First-principles data

When conduction-band electrons in Ag₅InF₈ (space group C2/m, No. 12) is calculated with r²SCAN + spin-orbit coupling (remark: The undoped crystal's own electrons and holes change the coefficient by 10 μV/K or more up to 10¹⁸ per cm³ at 900 K, and the second set's often at heavier doping and lower temperature too. Those values hang on the gap, and on giving electrons and holes the same relaxation time. r2SCAN usually makes a gap too narrow. HSE06 gives these bands a gap of 2.23 eV), the Seebeck coefficient (1e+18 cm⁻³ doping, 900 K) is -435 μV/K, the Seebeck coefficient (1e+19 cm⁻³ doping, 900 K) is -342 μV/K and the Seebeck coefficient (1e+20 cm⁻³ doping, 900 K) is -164 μV/K. We ran HSE06 + spin-orbit coupling on valence-band holes in NaZnP (space group P4/nmm, No. 129) and found that its Seebeck coefficient (1e+18 cm⁻³ doping, 900 K) is 721 μV/K, its Seebeck coefficient (1e+19 cm⁻³ doping, 900 K) is 523 μV/K, its Seebeck coefficient (1e+20 cm⁻³ doping, 900 K) is 326 μV/K and its Seebeck coefficient (1e+21 cm⁻³ doping, 900 K) is 140 μV/K.